According to HSE06 (partly with r2SCAN force constants) + T-matrix and Boltzmann transport, the C vacancy in 4H-carborundum (polytype 4H, site C_h, q = +2, N_def = 1E20 cm^-3, carrier scattering excluded, direction-averaged) (remark: the same calculation in r2SCAN missed its lab check on dopants that give free carriers; the defect's scattering is probably a little low; from a small supercell, whose images affect the defect strongly; a lower structure may have been missed; this charge state may not be the stable one) has a lattice thermal conductivity at 200 K of 313 W/(m K), a lattice thermal conductivity at 400 K of 140 W/(m K) and a lattice thermal conductivity at 600 K of 96.3 W/(m K).